First-principles data

Task: estimate the r2SCAN+rVV10 result for GdSb<sub>8</sub>(BF<sub>3</sub>)<sub>2</sub>(BF<sub>4</sub>)<sub>5</sub>F<sub>38</sub> (20-1) (space group Cm) (remark: perhaps lowered by a distortion).
Answer: surface energy 0.20 J/m²

Q: What does rev-vdW-DF2 give for ZrSnSe3 (space group R-3)?
A: The density is 5.35 g/cm³ and the energy above competing phases is 90 meV/atom.